Simulation summary

hybrid DFT (HSE06) predicts that a defect pair of an interstitial H atom and a lattice vacancy (H<sub>i</sub>–v<sub>C</sub>) in carbon (#227) (charge 0, spin 3/2, about C3v symmetry, nucleus: C with 4 C at 1.49 to 1.55 Å, 1.49 Å from the atom with the most spin, mean of 6 alike) (remark: a state with opposed spins is lower; not HSE06's ground state) has an isotropic HFCC for ¹³C of -7.15 MHz, a dipolar ¹³C hyperfine coupling constant T (A∥ = a<sub>iso</sub> + 2T) of 0.80 MHz, a Voronoi atomic spin population ρ of 0.001 electrons, an integrated s spin density inside the atomic PAW sphere of -0.003 electrons and a p-projected spin magnetization within the atom's PAW sphere of -0.011 electrons.

r²SCAN on HSE06 geometries gives a defect pair of an interstitial O atom and Al substituting for Si (O<sub>i</sub>–Al<sub>Si</sub>) in 4H-silicon carbide (#186) (4H polytype, charge 0, spin 1/2, on the quasi-cubic site of Si, about Cs symmetry, nucleus: C with 3 Si at 1.86 to 1.88 Å and 1 Al at 1.97 Å, 3.07 Å from the atom with the most spin) (remark: in a test radical the isotropic part was over 25% off the all-electron value) an isotropic HFCC for ¹³C of 34.5 MHz and a dipolar ¹³C hyperfine coupling constant T (A∥ = a<sub>iso</sub> + 2T) of 5.59 MHz.

hybrid DFT (HSE06) gives C on O's site next to P on Si's site in alpha-quartz SiO2 (P3221) (charge +1, spin 1, about C1 symmetry, nucleus: C with 1 P at 1.71 Å and 1 Si at 1.82 Å, part of the defect and with the most spin) an isotropic HFCC for ¹³C of 116 MHz, a dipolar ¹³C hyperfine coupling constant T (A∥ = a<sub>iso</sub> + 2T) of -37.7 MHz, a Voronoi atomic spin population ρ of 1.675 electrons, an integrated s spin density inside the atomic PAW sphere of 0.062 electrons and a p-projected spin magnetization within the atom's PAW sphere of 0.817 electrons.

DD-PBE0 on HSE06 geometries gives C on O's site next to N on O's site in α-Al2O3 (R-3c) (charge +1, spin 1, about C1 symmetry, nucleus: C with 1 N at 1.37 Å and 3 Al at 2.02 to 2.14 Å, part of the defect and with the most spin) (remark: the ground state is unsure) an isotropic HFCC for ¹³C of 29.0 MHz, a dipolar ¹³C hyperfine coupling constant T (A∥ = a<sub>iso</sub> + 2T) of -27.9 MHz and a Voronoi atomic spin population ρ of 1.051 electrons.

r²SCAN on HSE06 geometries predicts that an interstitial C atom (C<sub>i</sub>) in zincblende GeSi (an ordered alloy, charge -1, spin 1/2, about Cs symmetry, nucleus: C with 2 Si at 1.78 Å and 1 Ge at 1.88 Å, part of the defect, 1.88 Å from the atom with the most spin) (remark: rough, as it's sensitive to the k-mesh; in a test radical the isotropic part was over 25% off the all-electron value) has an isotropic HFCC for ¹³C of 7.90 MHz and a dipolar ¹³C hyperfine coupling constant T (A∥ = a<sub>iso</sub> + 2T) of 2.36 MHz.

PBEsol on HSE06 geometries gives interstitial C in monoclinic HfO2 (P21/c) (charge +3, spin 1/2, about C1 symmetry, nucleus: C with 3 O at 1.35 to 1.39 Å and 3 Hf at 2.62 to 2.74 Å, part of the defect and with the most spin) (remark: this charge is never the stable one) an isotropic HFCC for ¹³C of 407 MHz, a dipolar ¹³C hyperfine coupling constant T (A∥ = a<sub>iso</sub> + 2T) of 55.3 MHz and a Voronoi atomic spin population ρ of 0.540 electrons.

DD-PBE0 on HSE06 geometries gives an interstitial C atom (C<sub>i</sub>) in β-silicon nitride (charge +3, spin 1/2, about Cs symmetry, nucleus: C with 3 N at 1.41 to 1.43 Å and 2 Si at 2.18 Å, part of the defect and with the most spin) an isotropic HFCC for ¹³C of 232 MHz, a dipolar ¹³C hyperfine coupling constant T (A∥ = a<sub>iso</sub> + 2T) of 61.9 MHz and a Voronoi atomic spin population ρ of 0.545 electrons.

hybrid DFT (HSE06) predicts that C substituting for Al (CAl) in wurtzite aluminum nitride (#186) (charge -2, spin 1/2, about Cs symmetry, nucleus: C with 2 N at 1.53 Å and 2 Al at 2.13 Å, part of the defect and with the most spin) (remark: this charge is never the stable one) has an isotropic HFCC for ¹³C of 257 MHz, a dipolar ¹³C hyperfine coupling constant T (A∥ = a<sub>iso</sub> + 2T) of 72.2 MHz, a Voronoi atomic spin population ρ of 0.696 electrons, an integrated s spin density inside the atomic PAW sphere of 0.048 electrons and a p-projected spin magnetization within the atom's PAW sphere of 0.382 electrons.